Computed values

TaWSe8 in P422; PET-OMat-S (machine-learned potential); V/N 22.7 Å^3/atom
Nb3SrC6 in R3m, No. 160; MACE-MPA-0 (machine-learned potential); minimum optical phonon frequency ω_min at the Γ point (imaginary modes negative) 96.15 cm⁻¹
NaSeH in Pbcm; RPBE; conduction-band effective mass 0.30 m₀
ordered SnS0.4Se0.4Te0.2 in Imm2, No. 44, -0.75% biaxial strain in the (010) plane; LDA; V/N 25.4 Å^3/atom
TiCrCN in Cm, No. 8; PET-OMat-S (machine-learned potential); G_VRH 101.3 GPa; modulus of elasticity (Hill average) 263.4 GPa; Poisson's ratio ν_H in the Hill approximation 0.299; longitudinal wave velocity of the polycrystalline aggregate 7.981 km/s; aggregate shear-wave velocity V_S 4.273 km/s; Debye temperature from elastic constants 672.9 K
Bi3AgNa2S6 in C2/m, No. 12, -0.5% biaxial strain in the (001) plane; PBE; conduction-band effective mass 0.24 m₀
ordered W0.5Mo0.5SSe in P3m1, No. 156, -0.5% biaxial strain in the (0001) plane; PBE+D3(BJ); hole conductivity effective mass (directional harmonic mean) 0.787 m₀
Pb2Ga2ZrLa in Amm2, No. 38; PET-OMat-S (machine-learned potential); minimum optical phonon frequency ω_min at the Γ point (imaginary modes negative) 31.58 cm⁻¹
Zn4SSe3 in Cc; MACE-MPA-0+D3(BJ) (machine-learned potential); ΔH_f -0.73 eV per atom
ordered Cd0.75Zn0.25Se in P3m1, No. 156; PBE0@PBE; computed E_g (direct) 2.269 eV
Au; PBEsol (remark: doubtful); C11 194.2 GPa; C12 167.0 GPa; Poisson's ratio ν_H in the Hill approximation 0.433; longitudinal wave velocity of the polycrystalline aggregate 3.292 km/s [measured: C11 = 186 GPa (fcc), C12 = 157 GPa (fcc, single crystal, 298 K), Poisson's ratio = 0.44 (293 K), longitudinal speed of sound = 3.2 km/s]
InAlO3 in Pm-3m; PBE; B_0 181 GPa
Ir3Mn3La2Ge4 in P2/m, No. 10, +0.75% biaxial strain in the (001) plane; PBEsol; near-Fermi-level density of states (DOS, window half-width ≈ 0.4 eV) 0.649 states/eV per atom; spin polarisation near the Fermi level -42.15 %; largest single-site spin moment (m_max) 2.536 μ_B; direction-averaged in-plane stress σ_ip (positive for tension) 1.919 GPa
Ru7Si4 in P-6m2, No. 187; MACE-MPA-0 (machine-learned potential); B_0 252 GPa
CoAsO3 in R3c, +2% biaxial strain in the (0001) plane; MACE-MPA-0 (machine-learned potential) (remark: doubtful: it relaxed to a cell whose proportions differ from the given one's by over 8%); total energy per atom referenced to zero strain 6.425 meV per atom; direction-averaged in-plane stress σ_ip (positive for tension) 3.691 GPa
GaAl5N6 in P31m, No. 157; r2SCAN; aggregate shear-wave velocity V_S 5.851 km/s; Debye temperature from elastic constants 880.6 K
AlCu2Ir in R3m, No. 160, at 2.5 GPa; r2SCAN; unit cell dimension a 4.104 Å; unit cell dimension c 20.74 Å; mass per unit volume 11.40 g/cm3; mean nearest-neighbour distance 2.458 Å; minimum first-shell coordination distance d_min of Al 2.441 Å; longest Al bond length in the first coordination shell 2.919 Å
Ti3PtSi4 in Pm; MACE-MPA-0 (machine-learned potential); G_VRH 45.00 GPa; modulus of elasticity (Hill average) 121.1 GPa
In2RhLi in Fm-3m, No. 225; PET-OMAD-S (machine-learned potential); B_0 98 GPa
ZrSi4GeN8 in I-4, No. 82, -0.8% biaxial strain in the (001) plane; r2SCAN; unit cell dimension a 6.698 Å; unit cell dimension c 6.686 Å; mass per unit volume 4.299 g/cm3; mean nearest-neighbour distance 1.762 Å; minimum first-shell coordination distance d_min of Ge 1.896 Å; longest Ge bond length in the first coordination shell 1.896 Å
BiSnSbSe4, two-dimensional crystal; HSE06 (remark: doubtful); electron affinity 4.88 eV
Sc3AuN in Pm-3m; PBE; computed E_g 0.00 eV
Ir4SiGe3 in Pm; rSCAN (remark: doubtful: it includes the strain energy of another functional's geometry); ΔH_f -0.43 eV per atom
AlSbP2Br2 in P2/m, No. 10, at 3 GPa; PBEsol; unit cell dimension a 4.553 Å; lattice parameter b 3.825 Å; unit cell dimension c 7.614 Å; mass per unit volume 4.689 g/cm3; mean nearest-neighbour distance 2.440 Å; minimum first-shell coordination distance d_min of P 2.115 Å
AlGaInAs3 in Cm, No. 8; PBE; mass per unit volume 4.730 g/cm3; mean nearest-neighbour distance 2.514 Å; unit cell dimension a 15.41 Å; lattice parameter b 4.154 Å; unit cell dimension c 9.949 Å; β angle of the conventional unit cell 105.8 °
MoCrN2 in P-3m1, No. 164, -2.25% biaxial strain in the (11-20) plane, other dimensions held; optB88-vdW (remark: doubtful); near-Fermi-level density of states (DOS, window half-width ≈ 0.2 eV) 0.636 states/eV per atom; average Fermi velocity 4.551 10⁵ m/s
Ge2SiN4 in I-42d, No. 122, -3.6% biaxial strain in the (001) plane; PBEsol; strain perpendicular to the (001) plane 4.249 %
Ti6CN5 in P2/m, No. 10; GFN1-xTB (tight binding); B_0 241 GPa
BiInSe3, sheet; HSE06@PBE; computed E_g (direct) 1.968 eV
antifluorite Mg2Ge; r2SCAN; mass per unit volume 3.120 g/cm3; mean nearest-neighbour distance 2.757 Å; unit cell dimension a 6.367 Å; average distance from the Ge site to its 8 nearest neighbors 2.757 Å [measured: density = 3.08 g/cm³ (antifluorite), a = 6.379 Å (CaF2 type, powder X-ray diffraction)]
ordered YSc0.75Al0.25N2 in P2/m, No. 10; PET-OMat-S (machine-learned potential); minimum optical phonon frequency ω_min at the Γ point (imaginary modes negative) -53.75 cm⁻¹
Bi2SSeTe in R3m; HSE06; computed E_g (direct) 1.292 eV